Al(CH3CH(CH2)CH3)3 adsorbed on Al/Sc-terminated Al3Sc(111) precovered with 5.4 I per nm², 2.03 nm² surface supercell
functional: optB88-vdW//rev-vdW-DF2
remark: the same calculation in rev-vdW-DF2 missed its lab check on clean surfaces
adsorption energy ΔE_ads (exothermic negative): -1.06 eV

SiHCl₃ on CH₃O-covered, Si-terminated NbSi₂(10-12) (CH₃O coverage 3.9 nm⁻²), 1.53 nm² surface supercell
functional: RPBE//rev-vdW-DF2
remark: the same calculation in rev-vdW-DF2 missed its lab check on clean surfaces; it may split as it lands
adsorption energy ΔE_ads (exothermic negative): 0.30 eV

Si2H6 adsorbed on Si-terminated tetragonal MoSi2(112) precovered with 4.8 Cl per nm², 1.24 nm² cell
functional: RPBE//rev-vdW-DF2
remark: the same calculation in rev-vdW-DF2 missed its lab check on clean surfaces
adsorption energy ΔE_ads (exothermic negative): 0.53 eV
ΔΔE_ads vs. clean surface (positive = weaker binding): 0.32 eV

MoH2Cp2 adsorbed on Mo(321) precovered with 1.8 (Cp) per nm², 1.67 nm² surface supercell
functional: r2SCAN+rVV10//rev-vdW-DF2
remark: the same calculation in rev-vdW-DF2 missed its lab check on clean surfaces; an adsorbate's ring lies on the surface, and has nearly left its metal; an adsorbed state may be short-lived; it may split as it lands
adsorption energy ΔE_ads (exothermic negative): -3.80 eV
ΔΔE_ads vs. clean surface (positive = weaker binding): 1.26 eV